Calculated properties

Calculations on the (100) surface of BaMgAuGa2 (Imm2) (11.1 Å film) with PBEsol yield a computed energy band gap of 0.0 eV.